First-principles data

When rhombohedral GaInN₂ [R-3m] is calculated with DFT-PBE, the lattice constant a is 3.172 Å and the lattice constant c is 15.61 Å.
When monoclinic Ge₅Si₄Sn [Cm] is calculated with DFT (LDA), the lattice constant a is 13.15 Å, the lattice constant b is 3.968 Å and the lattice constant c is 9.721 Å.
We ran PBE+D3(BJ) on W3MoS2Se6 [P3m1] and found that its lattice constant a is 3.247 Å and its lattice constant c is 25.21 Å.
We ran DFT-PBEsol on rhombohedral Al₃O₆Ti [R3] and found that its lattice constant a is 4.874 Å, its lattice constant c is 13.22 Å, its density is 4.117 g/cm³, its mean distance to the nearest neighbour is 1.880 Å and its mean distance from Al to its 6 nearest neighbours is 1.928 Å.